Computed values

Task: estimate the LAK on r²SCAN geometries result for a Ga atom (bonded to 6 O at 1.89 to 2.11 Å) in amorphous Ga-Zn oxide (Ga:Zn = 5:1) (defect-free, quenched sample 5) (remark: such values missed their lab check; a learned potential made the glass).
Answer: quadrupole interaction constant C_Q of the ⁷¹Ga nucleus 17.8 MHz

Q: What does HSE06-D3(BJ)//r²SCAN+rVV10 give for the reaction O-H* + O-SiH2(NEt2)* → (O)2SiH2* + HNEt2 (later ligand exchange; following O-H* + SiH2(NEt2)2 → O-SiH2(NEt2)* + HNEt2; the grafted Si is bonded to one O of the surface) on (1̄11) surface of monoclinic HfO₂, hydroxylated with 2.3 terminal and 2.3 bridging OH per nm² (A_cell = 1.31 nm²) (remark: not checked against measurements)?
A: The ΔE_rxn to the separated products at the best site found is 0.70 eV.

Q: What does HISS give for N in an interstitial position in sapphire (aluminium oxide) (M_tot = 2 μ_B at q = +1, M_tot = 1 μ_B at q = 0) (remark: the same atoms are lower as another defect; other motions may carry the capture; one vibration describes it poorly; such barriers missed their lab check, and real ones can be far lower)?
A: The Marcus barrier for conduction-band electron capture by the +1 charge state is 2.42 eV.

Q: What does r²SCAN+rVV10//rev-vdW-DF2 give for the reaction SiH3Cl* → SiH3* + Cl* on Si-terminated NbSi2(10-12) precovered with 13.7 Si per nm² (1.53 nm² cell) (remark: the same calculation in rev-vdW-DF2 missed its lab check on clean surfaces' barriers; the surface itself rearranges; the layer has a lower arrangement that the search missed)?
A: The reverse Ea relative to isolated adsorbed products is 1.81 eV.

Q: What does hybrid DFT (HSE06) give for the Zr–vacancy complex (Zr(Al)–Va(Al)) in aluminium nitride (charge -1, spin 1/2, about C1 symmetry, nucleus: Al with 4 N at 1.87 to 1.90 Å, 1.87 Å from the atom with the most spin)?
A: The ∫(ρ↑ − ρ↓) dV over the atom's Voronoi cell is 0.000 electrons, the spin-up minus spin-down s occupation in the atom's PAW sphere is -0.003 electrons, the p-orbital spin population in the atom's PAW sphere is -0.005 electrons and the integrated d spin density inside the atomic PAW sphere is 0.004 electrons.

Task: estimate the DD-r²SCAN result for O on the N site in disilicon dinitride oxide (Cmc2₁, no. 36) (spin magnetic moments of 0 and 1 μB in charge states -1 and -2, respectively, metastable in charge state -1) (remark: one charge is never the lowest (negative U); such values missed their lab check).
Answer: reorganization energy in charge state -1, from the optimized geometry of charge state -2 1.94 eV, Huang-Rhys parameter for charge state -1, from the relaxed geometry of charge state -2 57, effective phonon energy ħΩ in charge state -1, along the -1/-2 configuration coordinate 31 meV, effective phonon energy ħΩ in charge state -2, along the -1/-2 configuration coordinate 33 meV and luminescence band width at 0 K for capture of a hole by the defect with charge -2 0.55 eV

Q: What does r²SCAN + transition-state theory give for an O vacancy holding two H in amorphous InGaZnO4 of low density (5.53 g/cm³) (mean over sites) (remark: a learned potential made the glass; not checked against measurements)?
A: The log₁₀(k/s⁻¹), 2 M–H → H₂ via the lowest barrier, charge state 0, 100 °C is -3.4, the log₁₀(k/s⁻¹), 2 M–H → H₂ via the lowest barrier, charge state 0, 250 °C is 1.4 and the log₁₀(k/s⁻¹), 2 M–H → H₂ via the lowest barrier, charge state 0, 400 °C is 4.1.

Q: What does hybrid DFT (HSE06) give for V_O near the interface of orthorhombic HfO₂ with its (100) face on amorphous SiO₂ (orthorhombic HfO₂, 5.7 Å from interface 2, Hf CN = 3) (remark: one site in one model)?
A: The total spin moment in charge state -1 is 1 μB, the shortest distance between Hf atoms on opposite sides of the vacancy, charge state -1 is 3.33 Å and the maximum Hirshfeld spin moment on a single atom (Hf), charge state -1 is 0.19 μB.

Q: What does rev-vdW-DF2 give for IrF₆ adsorbed on CO-precovered Ir(111) with 5.8 CO per nm² (slab cell with a surface area of 1.03 nm²) (remark: this method missed its lab check on clean surfaces; it binds differently on the clean surface)?
A: The shift in adsorption energy vs. the clean surface (positive if weaker) is 0.06 eV.

Q: What does rev-vdW-DF2 give for the reaction ZrCp2Cl2* + Si* → ZrCp2Cl* + SiCl* on Si-terminated ZrSi2(021) (axes c < a < b) (remark: this method puts whole depositions too far uphill)?
A: The reaction energy for separately adsorbed reactants and products is 0.03 eV.

Q: What does r²SCAN+rVV10 give for a vacuum-separated ZrO₂ (100) slab containing 6 cation planes and constructed from the non-centrosymmetric orthorhombic structure (space group Pca2_1) (P ∥ c, bare 1×2 slab cell, 1 Y-for-Zr substitution(s) and 1 H interstitial(s) per 51 Å², dopants in the cation layer just below the surface) (remark: not checked against measurements; the doped film is only metastable; includes a move of the H to the surface)?
A: The ECN_av(Y) is 6.8, the average Y bond length is 2.272 Å, the average Bader charge on the yttrium atoms is 2.25 e, the shortest interatomic distance between Y and H is 6.19 Å and the bond-vector change averaged over bonds far from the dopants is 0.01 Å.

Task: estimate the B3LYP-D4/C-PCM result for the third intermediate in the aqueous cleavage of the Si-N bond of Si(OSi(OH)3)(OH)2-NHSiH3 (a cluster model of nitride with silica on it) by F⁻ with NH4⁺ (3 further explicit waters, etchant at 1 mol/L, its parts already together, associative path; at this point: adduct).
Answer: Si–N distance to the leaving group 2.110 Å, interatomic distance between Si and F in the new bond 1.741 Å and angle subtended at the central atom by the added group and the leaving group 174 deg

Q: What does B3LYP-D4/C-PCM with no outer waters give for [Pb(C₆H₄O₂)₂]2- (solvent: water) (distorted seesaw, singlet, ligand bound by 4 phenolic O; ligand, in any protonation state: catecholate)?
A: The highest harmonic vibrational frequency is 3178 cm^-1.

Task: estimate the DFT (r2SCAN) result for an O atom (bonded to 2 In and 2 Zn; 3.12 Å from the defect) at interstitial H (charge -1; as a hydroxyl; nearest metals Zn at 2.4 Å, Zn at 2.5 Å, In at 2.7 Å, In at 2.9 Å and In at 3.0 Å) in non-crystalline In–Ga–Zn oxide with [In]:[Ga]:[Zn] = 2:1:2 (remark: such values missed their lab check; a learned potential made the glass; it may ionize in a larger cell; metals trap two of the electrons, and in HSE06 such forms are almost never as stable as charge +1; includes a lasting rearrangement of the glass).
Answer: ¹⁷O quadrupolar coupling constant C_Q -1.62 MHz and asymmetry parameter of the nuclear quadrupole interaction 0.76

Q: What does RPBE//rev-vdW-DF2 give for Al(CH₃)₂(ads) on (Al,Co)-terminated CoAl(110) with Cl preadsorbed at 6.6 nm⁻² (slab cell with a surface area of 0.91 nm²) (remark: the same calculation in rev-vdW-DF2 missed its lab check on clean surfaces)?
A: The formation energy with Al(s), CH₄(g) and H₂(g) as reference states is 0.59 eV.

Q: What does DFT (r2SCAN) give for C in an interstitial position in rhombohedral lanthanum aluminum oxide (remark: the spin is unsure; a lower state may be missing)?
A: The number of unpaired electrons per defect of charge -2 is 0.0, the local magnetic moment on the C atom in charge state +3, within its PAW sphere is 0.34 μB, the local magnetic moment on the C atom in charge state +1, within its PAW sphere is 0.35 μB, the local magnetic moment on the C atom in charge state 0, within its PAW sphere is 0.66 μB and the local magnetic moment on the C atom in charge state -1, within its PAW sphere is 0.34 μB.

Q: What does RPBE//rev-vdW-DF2 give for Cl transfer from adsorbed SiClCH3 to the Ni/Si-terminated NiSi(010) surface (unit cell with b < a < c) to give SiCH3* and Cl* (remark: the surface itself rearranges; the barrier may be too low, as DFT didn't follow the whole path)?
A: The forward barrier Ea,fwd, referenced to the adsorbed reactant is 0.45 eV.

Task: estimate the DFT (r2SCAN) result for a Zn atom (bonded to 4 O and 1 H; to 4 O without the defect; 2.22 Å from the defect) at interstitial H (charge -1; as H on metal; nearest metals Zn at 1.8 Å, Ga at 1.8 Å, Zn at 2.2 Å, Zn at 2.5 Å and Zn at 2.7 Å) in amorphous In-Ga-Zn oxide (In:Ga:Zn = 1:1:4) (remark: such values missed their lab check; a learned potential made the glass; usually not the lowest form at this charge).
Answer: ⁶⁷Zn C_Q -10.8 MHz and asymmetry parameter of the nuclear quadrupole interaction 0.69

Q: What does HSE06 (partly with r²SCAN force constants) + T-matrix and Boltzmann transport give for Y on In's site in bixbyite In2O3 (Ia-3) (C2-symmetric In site, charge +2, no free-carrier scattering, 1e20 defects/cm³) (remark: the same calculation in r2SCAN missed its lab check on dopants that give free carriers; the defect's scattering is probably a little low)?
A: The κ_lat at 300 K with the defect modeled as a pure force-constant perturbation is 11.0 W m⁻¹ K⁻¹.

Q: What does rev-vdW-DF2 give for the band of the umbrella of CH3 bonded to O (3 modes per cell) at the reacting site after the step O-H* + Si(nPr)(OMe)3 → O-Si(OMe)3* + C3H8 on α-cristobalite SiO₂(101) with a single-silanol density of 4.9 nm⁻² (1.6 nm² per periodic cell) (remark: such values missed their lab check in r2SCAN+rVV10; the product may have lower forms)?
A: The harmonic vibrational frequency (intensity-weighted average) is 1431 cm^-1.

Q: What does DFT (r2SCAN) give for N on O's site with added H near the interface of amorphous Al2O3 on amorphous In3GaZn2O8 (0.1 Å into the amorphous In3GaZn2O8 from interface 1) (remark: one site in one model; includes a wider rearrangement of the stack; its depth differs with its charge; the passivant doesn't stay bonded at the defect; not checked against measurements)?
A: The binding energy (positive if bound) relative to interstitial H 5.3 Å into the amorphous In₃GaZn₂O₈, Fermi level at the VBM of amorphous In₃GaZn₂O₈ is -1.02 eV.

Task: estimate the DFT-PBEsol result for the anatase polymorph of TiO₂ with 4 Zn and 8 Sb incorporated substitutionally at Ti sites for every 12 formula units (lowest-energy configuration in the search, zero-stress geometry, symmetry Cm) (remark: not checked against measurements).
Answer: lowest Γ-point optical phonon frequency (36-atom cell, no LO-TO splitting) 80 cm^-1 and Gamma-point frequency of the top optical branch (36-atom cell, nonanalytic term omitted) 794 cm^-1

Q: What does DFT (r2SCAN) give for Sn on Si's site next to interstitial C in diamond cubic Si (Fd-3m) (charge -1, Cs symmetry, local vibrational mode: the highest of 4 found about its light atoms) (remark: the defect has a further local mode, which wasn't calculated)?
A: The harmonic vibrational frequency is 1035 cm^-1, the harmonic wavenumber for a supercell of 64 lattice sites with single-k-point sampling is 1055 cm^-1 and the harmonic frequency with ¹³C substituted for ¹²C at the defect C atom is 1001 cm^-1.

Task: estimate the hybrid DFT (HSE06) result for Co at the Ge position in rutile germanium oxide (spin magnetic moments of 0 and 1 μB in charge states -1 and -2, respectively, metastable in charge state -2) (remark: a lower electronic state was found).
Answer: configuration-coordinate difference ΔQ between the q = -1 and q = -2 equilibrium geometries 1.22 amu^½ Å and largest atomic displacement between the -1 and -2 charge states 0.11 Å